Simulation summary

formula & case & theory & remark & log10 of the forward rate constant in s⁻¹ (200 °C) & log10 of the forward rate constant in s⁻¹ (300 °C) & log10 of the forward rate constant in s⁻¹ (400 °C) \\
\hline
cyclo[C(CH$_3$)(NCH$_3$)N(CH$_3$)Si]* → SiC(CH$_3$)(NCH$_3$)$_2$* on Ru(10$\bar{1}$1) & - & harmonic transition-state theory on RPBE//rev-vdW-DF2 & a pose with a barely broken bond is lower; only an estimate, as no saddle converged; further bonds break past the saddle & -7.0 & -3.4 & -0.8 \\
the reaction Mo(C6H6)2* → Mo(cyclo[CCHCHCHCHCH])(C6H6)* + H* on Mo(110) precovered with 11.4 O per nm² & 1.75 nm² cell & harmonic transition-state theory on RPBE//rev-vdW-DF2 & includes a transfer of charge that depends on the cell, and is probably overstated; the layer has a lower arrangement that the search missed; the barrier may be too high, as the path starts above the reactants' lowest state; the layer rearranges into a higher form than its reference, and a lower one may exist & -8.7 & -4.9 & -2.3 \\